Calculated properties

Compound; Symmetry; Case; Functional; Remark; Electron affinity χ [eV]
Pb3CdSeTe3(010) surface; Amm2; film thickness 22.0 Å; HSE06; doubtful: the cell's symmetry or starting geometry may have kept it from a lower structure; 4.1